Calculated properties

Within DFT-r2SCAN, Ca5As3 (No. 193) is found to have a calculated band gap of 0.00 eV.